First-principles data

formula  case  method  remark  result
Ag at a Σ = 13 (510)[001] symmetric tilt GB in face-centred cubic Cu  substituting on the most compressed Cu site, one solute atom per 0.98 nm²  DFT (r2SCAN)  this method missed its lab check  segregation energy from substitutional solution in bulk copper (negative when the solute is bound) 0.43 eV
Ag at the Cu(111)/TiN(111) coincidence interface with Ti-terminated TiN  one solute atom per 0.66 nm², matched at 4:3 surface cells, rotated by 30°, TiN strained by -2.4% and -2.4%  DFT (PBEsol)  not checked against measurements; an idealized interface, with no sites tried inside the TiN  segregation energy at the most stable site, relative to a substitutional site in bulk Cu (negative = favorable segregation) -0.04 eV
S at the Cu(111)/TaN(0001) coincidence interface with N-terminated WC-type TaN  substituting on the most open Cu site, one solute atom per 0.66 nm², matched at 4:3 surface cells, rotated by 30°, TaN strained by -0.6% and -0.6%  DFT (r2SCAN)  not checked against measurements; an idealized interface, with no sites tried inside the TaN  segregation energy from substitutional solution in bulk copper (negative when the solute is bound) 0.27 eV
Sn at the coincidence interface of Cu(111) with Al-terminated α-Al2O3(0001)  one solute atom per 0.72 nm², matched at 13:4 surface cells, rotated by 13.9°, Al2O3 strained by -4.2% and -4.2%  DFT (r2SCAN)  not checked against measurements; an idealized interface, with no sites tried inside the Al2O3; the cell's two interfaces act on each other across the thin layer  segregation energy at the most stable site, relative to a substitutional site in bulk Cu (negative = favorable segregation) -0.73 eV
Si at the Cu/β-Si₃N₄ coincidence phase boundary, (111) plane of Cu against (0001) plane of β-Si₃N₄  one solute atom per 0.50 nm², matched at 9:1 surface cells, rotated by 0°, Si3N4 strained by -0.3% and -0.3%  RPBE  not checked against measurements; an idealized interface, with no sites tried inside the Si3N4  segregation energy at the most stable site, relative to a substitutional site in bulk Cu (negative = favorable segregation) -0.35 eV
Ru at the coincidence-site-lattice (CSL) interface of Cu(111) and trigonal Ta₂N(0001) with Ta termination  one solute atom per 0.72 nm², matched at 13:9 surface cells, rotated by 13.9°, Ta2N strained by -1.2% and -1.2%  DFT (r2SCAN)  not checked against measurements; an idealized interface, with no sites tried inside the Ta2N  segregation energy at the most stable site, relative to a substitutional site in bulk Cu (negative = favorable segregation) -0.78 eV
F-doped Cu(111)/bcc Ta(110) coincidence interface  substituting for Cu on the interface plane, one solute atom per 0.78 nm², matched at 14:10 surface cells, rotated by 10.2°, Ta strained by 3.1% and -2.7%  DFT (r2SCAN)  not checked against measurements; an idealized interface, with no sites tried inside the Ta; the solute relaxes over 1 Å off that site  segregation energy from substitutional solution in bulk copper (negative when the solute is bound) -1.31 eV
Zr segregant at the O-terminated Cu(111)/SiO₂(0001) coincidence interface (SiO₂ as α-quartz)  substituting for Cu 0.6 Å from the interface plane, towards the SiO2, one solute atom per 0.66 nm², matched at 4:1 surface cells, rotated by 0°, SiO2 strained by 2.8% and 2.8%  DFT (r2SCAN)  not checked against measurements; an idealized interface, with no sites tried inside the SiO2; the solute relaxes over 1 Å off that site  segregation energy from substitutional solution in bulk copper (negative when the solute is bound) -3.23 eV